| Compound | Symmetry | Method | Remark | Transverse sound velocity v_t of the polycrystalline aggregate [km/s] | Debye temperature from elastic constants [K] |
|---|---|---|---|---|---|
| monoclinic Y2Au2Zn2Hg | C2/m | PET-MAD-S 1.6 (machine-learned potential) | - | 1.745 | 213.0 |
| Pt2BiSbAs2 | P21 | SevenNet-l3i5 (machine-learned potential) | - | 1.565 | 188.7 |
| monoclinic Ag2In2Te3Se | C2 | PET-MAD-S 1.6+D3(BJ) (machine-learned potential) | - | 1.410 | 149.5 |
| orthorhombic Cu2Fe2Co2SnGe3 | Pmm2 | r²SCAN | doubtful | 2.871 | 399.2 |
| monoclinic RbKSb2S4 | C2 | GGA-PBEsol | - | 1.546 | 164.5 |
| monoclinic FeCoPt2Ni3 | P2/m | MACE-MPA-0 (machine-learned potential) | - | 2.620 | 372.6 |
| tetragonal YMnGe | P4/nmm | GGA-PBEsol | - | 2.978 | 373.8 |
| triclinic Au3Sn3BiSb2 | P1 | MACE-MPA-0 (machine-learned potential) | - | 1.044 | 117.8 |
| tetragonal V4Fe5Al | P4/mmm | GGA-PBEsol | - | 3.463 | 513.9 |
| Fe3CoNi12 | Amm2 | EAM (force field) | - | 2.886 | 431.4 |
| orthorhombic TiPtAu7 | Imm2 | SevenNet-0 (machine-learned potential) | doubtful: it relaxed to a cell whose proportions differ from the given one's by over 8% | 0.962 | 125.7 |
| orthorhombic Na2CdBr2Cl2 | Cmmm | vdW-DF-C09 | - | 1.810 | 202.2 |
| monoclinic IrAgAuZn6 | Cm | SevenNet-l3i5 (machine-learned potential) | - | 1.230 | 168.2 |
| cubic Sc4ZrTi3Co8 | Pm-3m | GGA-PBEsol | - | 3.059 | 424.1 |
| La5YP2S4 | P1 | PET-MAD-S 1.6 (machine-learned potential) | - | 2.902 | 326.3 |
| hexagonal MgCdCu3Ga | P6_3mc | SevenNet-l3i5 (machine-learned potential) | - | 1.854 | 252.3 |
| tetragonal Fe5Ir4 | I4/mmm | r²SCAN | not the ground state | 2.493 | 351.6 |
| CoPt2Ni3 | P-3m1 | GGA-PBEsol | - | 2.862 | 412.0 |
| Pt8CoAuZn6 | Cmmm | SevenNet-l3i5 (machine-learned potential) | - | 1.708 | 234.0 |
| tetragonal Fe5Al4Si | P4/mmm | GGA-PBEsol | - | 4.408 | 651.1 |
| TaNbMo10 | C2/m | r²SCAN | - | 3.333 | 440.4 |
| monoclinic Sc6Bi2SbSe3 | C2/m | PET-MAD-S 1.6 (machine-learned potential) | - | 2.562 | 296.2 |
| trigonal CdHg2Zn3Te6 | P31m | MACE-MPA-0 (machine-learned potential) | - | 1.616 | 167.6 |
| In3GaSb4 | Amm2 | PET-MAD-S 1.6 (machine-learned potential) | - | 1.663 | 169.5 |
| monoclinic Co4Ni4Cu5Ru | Pm | SevenNet-0 (machine-learned potential) | - | 2.345 | 348.6 |
| tetragonal Y6AgAuZn4 | I4/mmm | PET-MAD-S 1.6 (machine-learned potential) | - | 2.210 | 258.6 |
| Y6Cu6TeSe2 | P-62m | PET-OMAD-S (machine-learned potential) | - | 2.072 | 249.7 |
| Mo3WAu8 | Imm2 | EAM (force field) | - | 1.357 | 176.6 |
| tetragonal Rh2Cu3Ni3Pd4 | I4/mmm | PET-OMat-S (machine-learned potential) | - | 2.458 | 347.2 |
| YMn3AlGa3O12 | R-3 | SevenNet-0 (machine-learned potential) | not the ground state | 3.991 | 612.1 |
| tetragonal Mn3Co4Ga | I4/mmm | GGA-PBEsol | - | 3.590 | 533.9 |
| Hf5TiCo4Li6 | Amm2 | MACE-MPA-0 (machine-learned potential) | - | 1.941 | 254.0 |